{"formula": "lanthanum yttrium oxide", "sg": "P3m1", "case": "biaxial ε∥ = +3%, (0001) plane", "xc": "PET-MAD-S 1.6 (machine-learned potential)", "strain-induced change in total energy [meV per atom]": 19.11, "avg. in-plane stress (+ = tension) [GPa]": 6.639}
{"formula": "Ca3VCAs2", "sg": "P-6m2", "xc": "PBEsol", "mean density of states in a window of roughly ±0.2 eV centred on EF [states/eV per atom]": 0.559, "spin polarization near EF [%]": 22.56, "maximum spin magnetic moment on a single atom [μ_B]": 2.173}
{"formula": "Ge₂SSe", "sg": "P2₁/m", "xc": "PW91", "electron effective mass [m₀]": 0.25}
{"formula": "gamma-copper(I) bromide", "xc": "HSE06", "computed lowest direct band-gap energy E_dir [eV]": 1.303, "lab value": "band gap = 3.08 eV (direct)"}
{"formula": "L11 CuPt", "sg": "R3̄m", "case": "uniaxial strain ∥ [0001]: -1%", "xc": "PET-OMat-S (machine-learned potential)", "strain-induced change in total energy [meV per atom]": 1.052, "longitudinal stress in uniaxial tension (+) or compression (−) [GPa]": -2.353}
{"formula": "Sr₂ZrRuO₆ (strontium zirconium ruthenium oxide)", "sg": "C2/m", "xc": "PBE", "mean density of states in a window of roughly ±0.2 eV centred on EF [states/eV per atom]": 0.278, "spin polarization near EF [%]": -99.01, "maximum spin magnetic moment on a single atom [μ_B]": 1.409}
{"formula": "Co3Cu2", "sg": "C2/m", "case": "+1.6% biaxial strain in the (100) plane, other dimensions held", "xc": "PBEsol", "mean nearest-neighbor separation [Å]": 2.457, "shortest Co–neighbor distance in the first coordination shell [Å]": 2.421, "longest Co–X distance (X = first-shell neighbor) [Å]": 2.630}
{"formula": "Ir₂Au₂Ga₃Al₃ intermetallic", "sg": "Pm", "xc": "PET-MAD-S 1.6 (machine-learned potential)", "V/N [Å3/atom]": 16.5}